DFT results

RbNa2Au3BiSb in R3m was studied in HSE06, where its volume per atom equals 28 Å³ per atom.

The (110) surface of Zr3Au in P4/mmm (11.3 Å film) was studied in r²SCAN+SOC, where its specific surface energy equals 1.7 J/m^2.

Within HSE06, Cd substituting for Y (site 2 of 2) in CaY2ZrO6 in R3 (1 in 8) (remark: doubtful: it includes the strain energy of another functional's geometry) is found to have a substitution energy of 9.0 eV.

The (10-10) surface of Ti<sub>3</sub>Pd<sub>3</sub>Ge<sub>2</sub>Si in P-62m (5.7 Å film) was studied in r2SCAN, where its avg. NN distance r<sub>NN</sub> equals 2.522 Å, its slab thickness d between the centres of the outermost atoms equals 4.107 Å and its closest atom–atom distance equals 2.427 Å.

Within PBEsol, ordered Cs<sub>0.5</sub>K<sub>0.5</sub>PtO<sub>2</sub> in Amm2 (remark: without LO-TO splitting) is found to have a highest optical phonon frequency at Γ of 632 cm-1.

A (001) slab of LiInF<sub>3</sub> (about 13 Å thick (on the ordered crystal's own axes), with Al for the outermost In) was studied in HSE06 (remark: doubtful: this k-mesh is coarse for a metal), where its workfunction equals 4.7 eV.

Within HISS, the (0 1 0) surface of Pd<sub>4</sub>Au<sub>3</sub>Sn<sub>2</sub> in C2/m (4.1 Å film) (remark: doubtful: it includes the strain energy of another functional's geometry) is found to have a specific surface energy of 1.1 J/m^2.

ordered Cu<sub>2</sub>GeSe<sub>0.5</sub>S<sub>2.5</sub> in P1 was studied in HSE06, where its heat of formation equals -0.4 eV per atom.

Within HSEsol, the (10-11) surface of Mg<sub>2</sub>YAs<sub>2</sub> in P-3m1 (13.1 Å film) is found to have a workfunction of 2.4 eV.

Within PBEsol, ordered Al<sub>0.25</sub>Ga<sub>0.75</sub>P<sub>0.5</sub>As<sub>0.5</sub> in P-1 is found to have a CBM effective mass of 0.22 m₀.

Neutral antisite Ga on the Mo sublattice (Ga<sub>Mo</sub>) in MoGaO<sub>4</sub> in I4<sub>1</sub>md (36-atom cell) was studied in r2SCAN, where its mean radial shift ⟨Δr⟩ of the defect's first neighbours (negative if inward) equals 0.025 Å and its maximum displacement of a host atom from its unrelaxed position equals 0.182 Å.

Within r2SCAN, a neutral Pd-site vacancy (V<sub>Pd</sub>) (14-fold site) in MgYPd<sub>5</sub>P<sub>2</sub> in P4/mmm (36-atom cell) is found to have a density of states N(E) averaged over approximately E<sub>F</sub> ± 0.4 eV of 0.270 states/eV per atom.

A neutral Ca vacancy in CaSnBr4 in C2/m (36-atom cell) was studied in r2SCAN, where its calculated largest spacing between adjacent energy levels near the Fermi level equals 1.847 eV and its calculated electronic gap between occupied and empty levels equals 0.553 eV.

Zr<sub>2</sub>TaS<sub>5</sub>Te in Cm was studied in HSE06+D3(BJ), where its calculated electronic band gap equals 0.0 eV.

Cu-site Cd (Cd<sub>Cu</sub>) (site 1 of 2) in famatinite-type Cu<sub>3</sub>AsSe<sub>4</sub> (16.7% Cd) was studied in HSE06 (remark: doubtful: the average over energy may be far from the value at the Fermi level itself, and can even change the other way), where its density of states N(E) averaged over approximately E<sub>F</sub> ± 0.4 eV equals 0.205 states/eV per atom.

A neutral Ir-on-Hf antisite in HfIr2In in I4/mmm (32-atom cell, from the pure elements) was studied in r2SCAN, where its formation energy E<sub>f</sub> equals 3.3 eV.